DFT results

compound  theory  remark  result
bond scission of adsorbed CH2NH that gives CHNH* and H* on ruthenium (10-15)  rev-vdW-DF2  this method missed its lab check  activation barrier from the adsorbed reactant 0.36 eV; energy of the transition state relative to the gas-phase reactant -1.99 eV
bond scission of adsorbed CCO that gives C2* and O* on molybdenum (321)  rev-vdW-DF2  this method missed its lab check  activation barrier from the adsorbed reactant 0.27 eV